DFT results

Within r2SCAN+rVV10, tetragonal LiAlH (P4/mmm) is found to have a current spin polarisation (positive for majority spin) of 0.0 %, an RMS Fermi velocity v$_F$,rms of 9.86 10⁵ m/s, a minimum plasma frequency over all directions of 1.52 eV, a resistivity–mean free path product of 13.7 10⁻¹⁶ Ω m², a product of bulk resistivity and mean free path along the most favourable axis of 9.4 10⁻¹⁶ Ω m² and a resistivity scaling figure of merit ρ$_0$ × λ (worst axis) of 142.3 10⁻¹⁶ Ω m².